Formula, Space group, Functional, Phonon-limited resistivity at 300 K along the most conductive direction (r2SCAN) [μΩ·cm], Resistivity anisotropy ρ_max/ρ_min (r2SCAN), r2SCAN electron-phonon resistivity at 77 K in the Ziman approximation [μΩ·cm], "Phonon-limited temperature coefficient of resistivity α (r2SCAN, 300 K) [% per K]", r2SCAN Drude scattering time τ at 300 K [fs], r2SCAN plasma frequency [eV]
WMo intermetallic, Fd3̄m, r²SCAN, 6.15, 1.00, 0.72, 0.377, 14.2, 7.48
TaNbSe, P4/nmm, r²SCAN, 67.25, 3.55, 14.98, 0.357, 5.7, 3.11
Ti₄SiN₃, P6₃/mmc, r²SCAN, 35.71, 1.11, 2.96, 0.439, 7.1, 4.33
YCoAl₂ intermetallic, Cmcm, r²SCAN, 26.07, 2.58, 4.93, 0.375, 9.9, 3.69